DFT results

restructured form of amorphous Al2O3 with F, one impact of a neutral 15 eV Ar atom, 0° incidence, aimed 0.1 Å from the midpoint of the widest opening between the uppermost atoms, line of flight 0.39 Å from an Al atom lying 1.4 Å beneath the top and 1.55 Å from an O atom lying 0.9 Å beneath the top, T_slab = 0 K, at the force maximum on the projectile
functional: r2SCAN+rVV10 on r2SCAN geometries
remark: not checked against measurements; one trajectory, not a mean; a learned potential made the glass
potential energy (relative to the slab at rest and the projectile far away): 9.02 eV

β-Si3N4(0001) with OH and NH coverages of 6.0 and 6.0 nm⁻², one impact of a neutral 50 eV Ar atom, incident along the normal, on a line that passes 1.51 Å from H 1.1 Å above the top and 0.44 Å from H 0.5 Å above the top, slab at 0 K, at the moment of the greatest force on the projectile
functional: RPBE on r2SCAN geometries
remark: not checked against measurements; one trajectory, not a mean
potential energy (relative to the slab at rest and the projectile far away): 15.83 eV

Mo(110) without adsorbates, one impact of a neutral 50 eV Ar atom, normal incidence, impact parameter 0.87 Å to a topmost Mo and 0.84 Å to a second Mo 2.1 Å below the top, T = 0 K, at maximum force on the projectile
functional: PBEsol on r2SCAN geometries
remark: not checked against measurements; one trajectory, not a mean
potential energy (relative to the slab at rest and the projectile far away): 24.03 eV

H-Si(100)(2×1) with one Si-H bond on each dimer atom, one impact of a neutral 25 eV He atom, normal incidence at 0 K, aimed 0.1 Å off the highest Si, the path missing an H 1.4 Å above the top by 0.58 Å and a top-level Si by 0.10 Å, when the force on the projectile is largest
functional: r2SCAN+rVV10 on r2SCAN geometries
remark: not checked against measurements; one trajectory, not a mean
potential energy (relative to the slab at rest and the projectile far away): 12.47 eV

(100)-oriented Si0.5Ge0.5 (2×1 surface reconstruction, termination of 1 Cl/dimer atom), one impact of a neutral 35 eV Ar atom, normal incidence at 0 K, aimed 0.1 Å off the highest Si, the path missing an Cl 1.9 Å above the top by 0.64 Å and a top-level Si by 0.10 Å, when the force on the projectile is largest
functional: PBEsol on r2SCAN geometries
remark: not checked against measurements; one trajectory, not a mean
potential energy (relative to the slab at rest and the projectile far away): 14.65 eV

self-supported h-BN sheet one atomic layer thick, one impact of a neutral 25 eV Ar atom, incident along the normal, aimed at a point 0.1 Å from the middle of the widest gap between the top atoms, on a line that passes 1.35 Å from N at the top and 1.38 Å from B at the top, slab at 0 K, at the moment of the greatest force on the projectile
functional: r2SCAN
remark: not checked against measurements; one trajectory, not a mean
potential energy (relative to the slab at rest and the projectile far away): 13.08 eV

(-111)-oriented hydroxylated monoclinic HfO2 with 2.3 terminal and 2.3 bridging OH per nm², after 4.6 per nm² of its OH were swapped for F, one impact of a neutral 25 eV Ar atom, impinging normally, impact parameters 1.81 Å (O, 0.2 Å below the top) and 0.91 Å (O, 1.0 Å below the top), slab 0 K, at the peak-force instant for the projectile
functional: r2SCAN+rVV10 on r2SCAN geometries
remark: not checked against measurements; one trajectory, not a mean
potential energy (relative to the slab at rest and the projectile far away): 14.40 eV

one-layer-thick 2D WSe2, one impact of a neutral 15 eV Ar atom, incident along the normal, aimed at a point 0.1 Å from the highest W atom, on a line that passes 1.84 Å from Se at the top and 1.87 Å from Se at the top, slab at 0 K, at the moment of the greatest force on the projectile
functional: PBEsol on r2SCAN geometries
remark: not checked against measurements; one trajectory, not a mean
potential energy (relative to the slab at rest and the projectile far away): 10.23 eV